## bare θ-TaN(0001), ending in Ta, surface Ta atom (bonded to 3 N, and to O and Mo of the adsorbate; level with the adsorbate-free surface's top heavy atom; one of 2 alike) beside reacted MoO2Cl2 (split into ClMo (on Ta), 2 × O (on Ta) and Cl (on Ta)), coverage 1.12 per nm²
r2SCAN on r2SCAN+rVV10 geometries results
remark: the surface is metastable, as it has a lower form; other products may be lower
ground-state q_Bader(Ta): 1.22 e
net Bader charge of the core-ionized tantalum atom, core-hole charge included: 0.63 e
range (max − min) of Ta 4f7/2 shifts over like atoms in the initial-state approximation: 0.09 eV

## O vacancy near the amorphous ZrO2/amorphous SiO2 interface, distance to interface 2 = 1.4 Å, in a-SiO2, nearest neighbors 2 × Si, 1 × Zr
r²SCAN results
remark: one site in one model; not converged with the cell's size; the same calculation in HSE06 missed its lab check
disproportionation energy U_eff for 2 D^q → D^(q+1) + D^(q−1), q = 0: 1.95 eV

## wurtzite GaN, Cd-for-Ga substitution complexed with a Cd-for-Ga substitution, charge +1, spin 3/2, about C1 symmetry, nucleus: N with 3 Ga at 1.94 to 1.96 Å and 1 Cd at 2.23 Å, 3.6 Å from the atom with the most spin
HSE06 results
l = 1 component of the spin population in the atom's PAW sphere: 0.354 electrons

## the aqueous cleavage of the Si-Ge bond of SiH2(GeH3)-GeH3 (a cluster model of SiGe) by F⁻, no further explicit waters, etchant at 1 mol/L, associative path
ωB97M-V/SMD//B3LYP-D4 results
remark: this method missed its lab check; no saddle was found, so a constrained structure stands in for it; with so few waters the separated reactants lie too high, so the etchant seems too reactive
ΔG‡(TS1) vs. separated reactants (Si–F formation, 25 °C): 20.0 kJ/mol
Gibbs free energy of TS2 (Si–Ge bond cleavage) relative to the separated reactants at 25 °C: -9.5 kJ/mol